Simulation summary

| Compound | Symmetry | System | Theory | Remark | Result |
|---|---|---|---|---|---|
| TlYbS₂ (thallium ytterbium sulfide) | P6₃/mmc, no. 194 | - | SCAN+rVV10 | 4f levels left out | hole mass (harmonic mean over directions) 0.347 m_e |
| CAl₄Cl₆O | R3m, no. 160 | - | r²SCAN+D3(BJ) | doubtful | hole mass (harmonic mean over directions) 1.515 m_e |
| InGa₂Al₃P₆ (indium gallium aluminum phosphide) | R3, no. 146 | - | DFT-PBEsol | - | hole mass (harmonic mean over directions) 0.313 m_e; shear modulus (Hill average) 44.11 GPa; Young's modulus (Hill average) 112.3 GPa; elastic constant C11 147.6 GPa; elastic constant C12 57.11 GPa |
| Al4ZrHfO10 | Amm2 | - | DFT-PBEsol | - | hole mass (harmonic mean over directions) 1.084 m_e |
| C₆H₁₂N₃OP | R3m, no. 160 | P = 4 GPa | DFT-r2SCAN | - | hole mass (harmonic mean over directions) 1.815 m_e |
| dry ice (CO₂) | - | uniaxially strained by -1.5% along [110] | DFT (LDA) | - | hole mass (harmonic mean over directions) 5.091 m_e |
| CsInS₂ (cesium indium sulfide) | R-3m, no. 166 | - | LAK | doubtful | hole mass (harmonic mean over directions) 0.831 m_e |
| PbSiO3 | Pm-3m | - | DFT (LDA) | - | hole mass (harmonic mean over directions) 0.439 m_e |
| ScAlTe₃ (scandium aluminum telluride) | Cmc2₁, no. 36 | - | rev-vdW-DF2 | - | hole mass (harmonic mean over directions) 0.301 m_e |
| GaAl4P5 | I-4m2 | - | DFT-PBEsol | - | hole mass (harmonic mean over directions) 0.318 m_e; shear modulus (Hill average) 47.08 GPa; Young's modulus (Hill average) 119.6 GPa; elastic constant C11 158.5 GPa; elastic constant C12 35.94 GPa |
| SrB₂O₃F₂ | P31m, no. 157 | - | WC | doubtful | hole mass (harmonic mean over directions) 1.748 m_e |
| SiGeSb₂Se₆ | R-3, no. 148 | R-3 ordered phase, 100% dissimilar pairs | r²SCAN+D3(BJ) | - | hole mass (harmonic mean over directions) 0.507 m_e; energy relative to the R3 order 0.079 meV/atom |
| Pb2Cd2S3Te | R3m | - | DFT-r2SCAN | - | hole mass (harmonic mean over directions) 0.944 m_e |
| HfAg₂Br₅I | I4mm, no. 107 | - | DFT (LDA) | doubtful | hole mass (harmonic mean over directions) 1.130 m_e |
| ZnGeIn₂O₅ | P3m1, no. 156 | - | TASK | doubtful | hole mass (harmonic mean over directions) 1.780 m_e |
| Mg₄Mo₃WN₈ (magnesium molybdenum tungsten nitride) | Imm2, no. 44 | - | MGGAC | - | hole mass (harmonic mean over directions) 0.428 m_e |
| LiPbCoH₆ (lithium lead cobalt hydride) | P3m1, no. 156 | - | DFT-r2SCAN | doubtful | hole mass (harmonic mean over directions) 3.217 m_e |
| PbHfN₂ (lead hafnium nitride) | P4/nmm, no. 129 | - | MS2 | - | hole mass (harmonic mean over directions) 0.215 m_e |
| ZnGeO₃ ilmenite | - | +3% [1-100]/[0001] shear strain | DFT-PBEsol | doubtful | hole mass (harmonic mean over directions) 2.240 m_e |
| Pb₄Sn₃S₇ (lead tin sulfide) | Imm2, no. 44 | - | DFT-HSE06 | doubtful: the gap is so narrow that the bands may be inverted | hole mass (harmonic mean over directions) 0.086 m_e |
| P₄Ta₂O₁₁ | P-1, no. 2 | - | DFT-PBEsol | - | hole mass (harmonic mean over directions) 3.163 m_e |
| Al₂In₃B₃P₈ | P222, no. 16 | +2% (010) biaxial strain | MS2 | - | hole mass (harmonic mean over directions) 0.295 m_e; energy relative to the unstrained cell 7.478 meV/atom; mean in-plane stress, positive in tension 3.188 GPa |
| TeO₃ | P-42₁c, no. 114 | P = 2 GPa | r²SCAN+D3(BJ) | - | hole mass (harmonic mean over directions) 2.904 m_e |
| RbBaCl3 | P4/mbm | - | DFT-HSE06 | doubtful: two programs disagree under PBEsol | hole mass (harmonic mean over directions) 2.717 m_e |